Calculated properties

harmonic transition-state theory on RPBE//rev-vdW-DF2 gives the reaction Al(iPr-amd)Cl* → AlCl* + iPr-amd* on Al/Co-terminated CoAl(110) (iPr-amd: N,N'-diisopropylacetamidinate) (remark: the program warned about an electronic state) a log10 of the forward rate coefficient in s⁻¹ at 200 °C of -4.0, a log10 of the forward rate coefficient in s⁻¹ at 300 °C of -1.4 and a log10 of the forward rate coefficient in s⁻¹ at 400 °C of 0.4.